DFT results

Crystal  Space group  Case  lab value  Functional  Remark  Result
MnCoPt6  P4/mmm  neutral Co-on-Pt antisite (next to 4 Co and 8 Pt), 32-atom cell, from the pure elements  -  r²SCAN+rVV10  not the ground state; doubtful: it includes the strain energy of another functional's geometry  formation energy 0.06 eV
cesium calcium fluoride Cs₄CaF₅  I4/m, no. 87  (001) surface plane, 9.0 Å thick  -  r²SCAN  -  near-Fermi-level density of states (DOS, window half-width ≈ 0.2 eV) 0.289 states/eV per atom
NaYSSe(11-20) surface  R3m, no. 160  8.0 Å thick  -  LDA  doubtful: it includes the strain energy of another functional's geometry  surface energy per unit area 0.90 J/m2
L12 PtCu₃  -  -  -  r²SCAN  -  near-Fermi-level density of states (DOS, window half-width ≈ 0.4 eV) 0.465 states/eV per atom
intermetallic TiCoPtAl  I-4m2, no. 119  zirconium-on-titanium substitution (Zr_Ti), 1 of 8 replaced  -  PBEsol  -  substitution energy 0.38 eV
barium lanthanum ruthenium oxide Ba₂LaRuO₆  P-1, no. 2  scandium-on-barium substitution (Sc_Ba), 1 of 6 replaced  -  PBEsol  not the ground state  net magnetic moment of the simulation cell (spin only) 8 μ_B; largest single-site spin moment (m_max) 1.481 μ_B
intermetallic BaSrIn  -  (110) thin film, film thickness ~14 Å  -  WC  -  near-Fermi-level density of states (DOS, window half-width ≈ 0.2 eV) 1.229 states/eV per atom
Zn₅SSe₄  I-4, no. 82  -  -  PBEsol  -  elastic stiffness coefficient c33 92.53 GPa; elastic stiffness coefficient c44 41.05 GPa; Voigt-Reuss-Hill Poisson ratio ν_VRH 0.308; polycrystalline P-wave velocity 4.563 km/s; aggregate shear-wave velocity V_S 2.402 km/s; θ_D from the mean sound velocity 286.5 K
cesium magnesium chloride Cs₂MgCl₄  I4/mmm, no. 139  (100) surface plane, 10.1 Å thick  -  PBEsol  -  theoretical direct gap E_g,dir 4.660 eV
potassium manganese chloride  P4/mbm, no. 127  -  KMnCl3 (phase not stated): formation enthalpy = -223.4 kcal/mol (298 K, solution calorimetry)  SCAN+rVV10  not the ground state; doubtful: it includes the strain energy of another functional's geometry  ΔE_f -1.89 eV atom⁻¹
Be₂Zn₄SeTe₅  Cm, no. 8  -  -  LDA  -  theoretical max. energy gap near E_F 1.326 eV; theoretical HOMO-LUMO gap 1.326 eV
beryllium cadmium zinc selenide Be₂CdZn₂Se₅  R3m, no. 160  neutral native selenium interstitial (Seᵢ), 40-atom supercell  -  OFR2  -  theoretical max. energy gap near E_F 1.575 eV; theoretical HOMO-LUMO gap 1.575 eV
potassium lithium tantalum oxide KLiTa₂O₆  R3, no. 146  -  -  LDA  -  maximum zone-centre phonon frequency ω_max of the modelled cell 960.7 1/cm
zirconium molybdenum sulfide ZrMo₃S₈  Imm2, no. 44  phosphorus-on-sulfur substitution (P_S) (site 2 of 4), 1 of 16 replaced  -  r²SCAN+rVV10+SOC  -  near-Fermi-level density of states (DOS, window half-width ≈ 0.4 eV) 0.321 states/eV per atom
indium gallium selenide InGaSe₂  P-6m2, no. 187  -  -  HSE06+D3(BJ)  -  theoretical max. energy gap near E_F 1.264 eV; theoretical HOMO-LUMO gap 1.264 eV
MgCdI4  P2/m  -  -  rev-vdW-DF2  -  theoretical energy gap 1.85 eV
titanium nickel phosphide Ti₄Ni₂P₃  Amm2, no. 38  (010) surface plane, 5.4 Å thick  -  HSEsol  doubtful: it includes the strain energy of another functional's geometry  surface energy per unit area 2.63 J/m2
Bi2Si3O9  P63/m  Se substituting for O (next to 2 Si), 1 in 18  -  r²SCAN  -  lattice parameter a 6.948 angstrom; c 9.765 angstrom; average distance from the dopant site to its 2 nearest neighbors 2.241 angstrom; volume change per atom 8.715 %
intermetallic RuRhPtAl₃(010) surface  Amm2, no. 38  6.2 Å thick  -  LDA  -  near-Fermi-level density of states (DOS, window half-width ≈ 0.2 eV) 0.500 states/eV per atom
Cs₄Li₄Se₃S  Cm, no. 8  -  -  HSE06  -  theoretical energy gap 2.87 eV
Sn₄GeTe₅(100) surface  I4, no. 79  14.7 Å thick  -  HSE06  -  electron affinity χ 3.64 eV
scandium hafnium nitride ScHf₆N₈  Fm-3m, no. 225  neutral boron interstitial (Bᵢ), 60-atom supercell  -  r²SCAN  doubtful  near-Fermi-level density of states (DOS, window half-width ≈ 0.4 eV) 0.172 states/eV per atom
intermetallic MgZr₄Zn(110) surface  P4/mmm, no. 123  4.4 Å thick  -  LDA  -  E_vac − E_F 3.22 eV
L12 NbRu₃(311) surface  -  4.6 Å thick  bulk NbRu3 (phase not stated): band gap = 0 eV (a metal, no gap)  LDA  -  theoretical energy gap 0.00 eV